Compound & Space group & Theory & Remark & Total magnetic moment per atom [μB/atom] & measured \\
\hline
cubic perovskite thallium manganese chloride & Pm-3m & LAK & in its own antiferromagnetic order & 0.0 & - \\
Eu3In2P4 & Pnnm & RPBE & - & 2.3 & - \\
red bronze KMo3O9 & C2/m & optB86b-vdW & - & 0.0 & - \\
almandine garnet Fe3Al2Si3O12 & - & PBE0 & - & 0.2 & - \\
L12 Fe3Pt & - & DFT-r2SCAN & - & 2.4 & saturation moment per atom = 2.24 μB (Cu3Au type, 0 K, ordered state) \\
samarium chromite & Pnma & r²SCAN0 & in its own antiferromagnetic order; 4f moments left out & 0.0 & - \\
β-triniobium octabromide & - & SCAN & in its own antiferromagnetic order & 0.0 & - \\
Eu2ZnGe2OS6 & P-421m & HSE06+D3 & - & 1.2 & - \\
rutile-type nickel fluoride & - & BLYP & in its own antiferromagnetic order & 0.0 & - \\
niobium iron antimonide & F-43m & PBE+U & - & 0.0 & - \\
schafarzikite (FeSb2O4) & - & rev-vdW-DF2 & in its own antiferromagnetic order & 0.0 & - \\
fcc calcium & Fm-3m & vdW-DF3-opt2 & - & 0.0 & - \\
La3Ni & Pnma & RPBE & - & 0.0 & - \\
wolframite-type MnMoO4 & P2/c & DFT-r2SCAN & in its own antiferromagnetic order & 0.0 & - \\
Fe2VSn & Fm-3m & optB86b-vdW & in its own antiferromagnetic order & 0.0 & - \\
hexagonal Laves phase TaFe2 & - & r²SCAN+rVV10 & - & 1.4 & - \\